Simulation summary

We ran r2SCAN+rVV10 on TlCrS2 [R-3m] (remark: the magnetic order is undecided) and found that its net moment is 0.75 μB per atom. As measured, TlCrS2 (phase not stated) has a saturation moment per atom of 0.497 μB (powder, 3 K).

When RbZn4AsP2 [R-3m] is calculated with r2SCAN, the net moment is 0.00 μB per atom.

We ran r2SCAN+rVV10 on orthorhombic Zr₅Os [Pmmn, no. 59] and found that its net moment is 0.00 μB per atom.

When rhombohedral CaMg₂GaN₃ [R3m, no. 160] is calculated with r2SCAN, the net moment is 0.00 μB per atom.

When orthorhombic NH₄CdCl₃ [Pnma, no. 62] is calculated with r2SCAN+rVV10, the net moment is 0.00 μB per atom.

When orthorhombic LiCaP [Pnma, no. 62] is calculated with HSE06+D3, the net moment is 0.00 μB per atom.

When cubic Sn₄P₃S [Pm3̄m, no. 221] is calculated with PBEsol, the net moment is 0.00 μB per atom.

We ran r2SCAN on tetragonal Zr₂CoH₅ [P4/ncc, no. 130] and found that its net moment is 0.16 μB per atom.